- ReMo7V4N16 (Pmm2): PBEsol max. atomic moment 0.52 μB, saturation magnetization 0.00 T, spin polarization ratio at the Fermi energy (absolute value) 0.00 %, FM stabilisation energy against the most favourable competing order -19 meV per magnetic atom
- Co3C2 (C2/m): r²SCAN (remark: the magnetic order is undecided) max. atomic moment 2.00 μB, saturation magnetization 1.26 T, spin polarization ratio at the Fermi energy (absolute value) 61 %, FM stabilisation energy against the most favourable competing order 0.0 meV per magnetic atom
- HfCuY2O6 (P21/c): r²SCAN max. atomic moment 0.55 μB, saturation magnetization 0.00 T, FM stabilisation energy against the most favourable competing order -115 meV per magnetic atom
- In2Mn3Cr3 (P4mm): r²SCAN (remark: the magnetic order is undecided) max. atomic moment 3.84 μB, saturation magnetization 0.04 T, spin polarization ratio at the Fermi energy (absolute value) 3 %
- CaLa2IrO6 (P21/m): r²SCAN (remark: the magnetic order is undecided) max. atomic moment 0.45 μB, saturation magnetization 0.08 T, spin polarization ratio at the Fermi energy (absolute value) 98 %, FM stabilisation energy against the most favourable competing order 1 meV per magnetic atom
- Fe6C (C2/m): r²SCAN max. atomic moment 2.54 μB, saturation magnetization 2.29 T, spin polarization ratio at the Fermi energy (absolute value) 10 %, FM stabilisation energy against the most favourable competing order 37 meV per magnetic atom
- Ga6CrTi11 (P-62m): r²SCAN max. atomic moment 3.16 μB, saturation magnetization 0.20 T, spin polarization ratio at the Fermi energy (absolute value) 39 %, FM stabilisation energy against the most favourable competing order 111 meV per magnetic atom
- Ir2SrO5 (Pmma): r²SCAN (remark: the magnetic order is undecided) max. atomic moment 0.32 μB, saturation magnetization 0.00 T, spin polarization ratio at the Fermi energy (absolute value) 0.00 %, FM stabilisation energy against the most favourable competing order -0.5 meV per magnetic atom